Computed values

Within HSE06, a defect pair of a Si vacancy and O at an interstitial site in β-silicon nitride (charge +3, spin 1/2, about C1 symmetry, nucleus: N with 1 N at 1.35 Å and 2 Si at 1.79 to 1.89 Å, 1.35 Å from the atom with the most spin) is found to have a smallest-magnitude principal value of the ¹⁴N hyperfine tensor of -4.82 MHz, a ¹⁴N principal hyperfine coupling constant (middle by magnitude) of -5.27 MHz, an A(¹⁴N) principal value (largest in magnitude) of 35.4 MHz and a core-polarization correction to the ¹⁴N Fermi-contact hyperfine coupling of -12.6 MHz.

Within HSE06, an Al vacancy in aluminum nitride (AlN) (charge -1, spin 1, about Cs symmetry, nucleus: N with 4 Al at 1.88 to 1.90 Å, 2.91 Å from the atom with the most spin, mean of 2 alike) is found to have a smallest-magnitude principal value of the ¹⁴N hyperfine tensor of 0.66 MHz, a ¹⁴N principal hyperfine coupling constant (middle by magnitude) of 0.67 MHz, an A(¹⁴N) principal value (largest in magnitude) of 3.82 MHz and a core-polarization correction to the ¹⁴N Fermi-contact hyperfine coupling of -0.96 MHz.

Li on the Ga site in gallium(III) nitride (GaN) (charge +1, spin 3/2, about Cs symmetry, nucleus: N with 3 Ga at 1.91 to 1.92 Å and 1 Li at 1.95 Å, 3.35 Å from the atom with the most spin) was studied in HSE06 (remark: a lower, rearranged state exists; the ground state is unsure), where its smallest-magnitude principal value of the ¹⁴N hyperfine tensor equals 1.22 MHz, its ¹⁴N principal hyperfine coupling constant (middle by magnitude) equals 1.48 MHz, its A(¹⁴N) principal value (largest in magnitude) equals 8.06 MHz and its core-polarization correction to the ¹⁴N Fermi-contact hyperfine coupling equals -2.85 MHz.